First-principles data

Q: What does r2SCAN+rVV10 with HSE06 band edges give for Fm-3m BaO(100) on P63/mmc WS2(0001)?
A: The barrier height for holes going from the film to the substrate is 0.31 eV and the barrier height for electrons going from the substrate to the film is 2.03 eV.

Q: What does r2SCAN+rVV10 give for the interface between CuZn(110) and Ni2Si(210)?
A: The work of separation is 3.20 J/m^2, the adhesion energy W_ad (capped at twice the metal's surface energy) is 3.20 J/m^2, the Young–Dupré contact angle is 10 degrees and the interfacial separation is 1.85 Å.

Q: What does dielectric-dependent PBE0 give for the amorphous Ba0.5Si0.5O0.91N0.39/GaN interface (remark: a learned potential made the glass)?
A: The calculated E_g,ins is 4.736 eV.

Q: What does r2SCAN+rVV10 give for the tetragonal TiAlN2(001) [rock salt (100)]/cubic Ho2O3(110) interface?
A: The closest atomic contact across the interface is 1.77 Å and the interface dipole is 1.99 eV.

Task: estimate the r2SCAN+rVV10 result for the orthorhombic CaZrO3(100)/cubic Cu3NbSe4(110) interface.
Answer: work of separation 0.97 J/m^2, closest atomic contact across the interface 1.87 Å and interface dipole -0.16 eV

Q: What does r2SCAN+rVV10 with HSE06 band edges give for a film of tetragonal TiAl(001) on cubic RuSe2(100) (remark: this method failed a lab check: a barrier's change between two metals on one substrate)?
A: The n-type SBH is -0.16 eV and the p-type SBH is 1.39 eV.

Task: estimate the r2SCAN+rVV10 with HSE06 band edges result for P63/mmc Tb(10-10) on F-43m TiNiSn(100) (remark: this method failed a lab check: a barrier's change between two metals on one substrate; 4f levels left out).
Answer: n-type SBH -0.01 eV and p-type SBH 0.61 eV

Q: What does r2SCAN+rVV10 with HSE06 band edges give for the interface between Mg(0001) and baddeleyite-structured HfO2(−111)?
A: The n-type SBH is 1.35 eV.

Task: estimate the r2SCAN with HSE06 band edges result for ScNi2Ga on an AlN(0001) substrate (remark: this method failed its lab check).
Answer: n-type SBH 2.73 eV and p-type SBH 2.88 eV

Task: estimate the HSE06 + spin-orbit coupling result for the ZnMgSe (Zn content 43.75%)/In0.375Al0.1875Ga0.4375As interface, pseudomorphic on InP(110).
Answer: barrier height for holes going from the first layer to the second layer -1.416 eV, calculated energy gap of the first layer 2.787 eV and calculated energy gap of the second layer 0.883 eV

Q: What does r2SCAN with HSE06 band edges give for ScGa3 on a GaP(100) substrate (remark: this method failed its lab check)?
A: The n-type SBH is 0.75 eV and the p-type SBH is 1.49 eV.

Q: What does r2SCAN+rVV10 with HSE06 band edges give for the interface between Os(0001) and CaTiO3(001)?
A: The n-type SBH is 0.34 eV.

Q: What does r2SCAN+rVV10 give for WSSe monolayer (S side down) contacted by Au(111)?
A: The ideal work of separation (unrelaxed) is 0.609 J/m^2, the interfacial spacing is 2.848 Å, the WF of the contact is 5.247 eV and the vacuum level with the sheet relative to that without it is -1.293 eV.

Task: estimate the r2SCAN with HSE06 band edges result for Hf2Pd on a Ge(111) substrate (remark: this method failed its lab check).
Answer: n-type SBH 0.34 eV and p-type SBH 0.31 eV

Task: estimate the r2SCAN+rVV10 result for the orthorhombic W2C(010)/orthorhombic KO(111) interface (remark: this method failed a lab check: work of separation).
Answer: work of separation 0.64 J/m^2

Task: estimate the r2SCAN+rVV10 with HSE06 band edges result for a film of orthorhombic TaNi3(010) on tetragonal FeGa3(001) (remark: this method failed a lab check: a barrier's change between two metals on one substrate).
Answer: n-type SBH 0.58 eV and p-type SBH 0.34 eV

Task: estimate the r2SCAN+rVV10 result for the cubic Ni3Ge(100)/trigonal Hf2N2S(01-11) interface.
Answer: closest atomic contact across the interface 1.94 Å and interface dipole 0.74 eV

Q: What does DFT-r2SCAN give for ScAs on a GaN(000-1) substrate?
A: The interface energy is 1.31 J/m^2.

Q: What does r2SCAN with HSE06 band edges give for ScGa on a 3C-SiC(100) substrate (remark: this method failed its lab check)?
A: The n-type SBH is 0.25 eV and the p-type SBH is 1.97 eV.

Task: estimate the r2SCAN+rVV10 result for the tetragonal Fe2B(001)/rhombohedral Sb2Te3(0001) interface (remark: this method failed a lab check: work of separation).
Answer: work of separation 1.75 J/m^2

Q: What does r2SCAN+rVV10 give for Pm-3m ScAl3(111) on Pm-3m NbIr3(111)?
A: The work of separation is 4.98 J/m^2, the closest atomic contact across the interface is 2.67 Å and the V_CPD is -0.91 eV.

Q: What does r2SCAN+rVV10 give for the cubic SrF2(111)/MoTe2 monolayer interface (remark: an idealized interface; this method failed its lab check)?
A: The clamped-ion inverse interface capacitance is 9.5 m²/F and the ΔEOT in the optical (ion-clamped) limit is 3.3 Å.

Task: estimate the r2SCAN+rVV10 result for the hexagonal AlTi4N3(0001)/orthorhombic BiCuS2(001) interface.
Answer: closest atomic contact across the interface 2.32 Å and interface dipole -0.02 eV

Task: estimate the HSE06 + spin-orbit coupling result for the Zn0.25Mg0.75S0.625Te0.375/MgSe interface, pseudomorphic on MgSe(001).
Answer: barrier height for electrons going from the first layer to the second layer -0.020 eV, barrier height for holes going from the first layer to the second layer 0.924 eV, calculated energy gap of the first layer 2.620 eV and calculated energy gap of the second layer 3.524 eV